Calculated properties

| crystal | space group | case | experiment | functional | remark | result |
|---|---|---|---|---|---|---|
| Pb2BO3Br | P321 | - | - | PBEsol | - | mean high-frequency relative permittivity 4.474; isotropically averaged refractive index n(λ → ∞) 2.115; birefringence Δn (n$_e$ − n$_o$) -0.006 |
| Y$_2$La$_2$O$_4$TeSe | Amm2 | - | - | r2SCAN+D3(BJ) | - | mean high-frequency relative permittivity 5.935; isotropically averaged refractive index n(λ → ∞) 2.436 |
| ordered In$_{0.5}$Al$_{0.5}$Se | Pnma | - | - | PBEsol | doubtful | mean high-frequency relative permittivity 10.43; κ$_l$,avg (300 K) 0.848 W m⁻¹ K⁻¹; directionally averaged lattice thermal conductivity at 300 K without isotope scattering 0.856 W m⁻¹ K⁻¹; isotropically averaged refractive index n(λ → ∞) 3.230 |
| CuBC4N4 | P-43m | -0.8% biaxial strain in the (001) plane | - | LDA | - | mean high-frequency relative permittivity 3.182; isotropically averaged refractive index n(λ → ∞) 1.784; birefringence Δn (n$_e$ − n$_o$) 0.016 |
| PbMg$_2$Se$_4$ | I$\bar{4}$2m | - | - | PBEsol | doubtful | mean high-frequency relative permittivity 9.213; isotropically averaged refractive index n(λ → ∞) 3.035 |
| NaKRbFrOBr$_2$ | Imm2 | - | - | LDA | doubtful | mean high-frequency relative permittivity 3.245; isotropically averaged refractive index n(λ → ∞) 1.802 |
| NaAgIn2S2Te2 | C2 | - | - | PBEsol | doubtful | mean high-frequency relative permittivity 7.935; isotropically averaged refractive index n(λ → ∞) 2.817 |
| zinc blende carborundum | - | [110]–[001] shear strain: +1.5% | unstrained SiC (3C, F-43m): electronic permittivity = 6.38 (infrared transmission); unstrained SiC (zincblende, F-43m): refractive index = 2.6 | AK13 | - | mean high-frequency relative permittivity 6.389; isotropically averaged refractive index n(λ → ∞) 2.528 |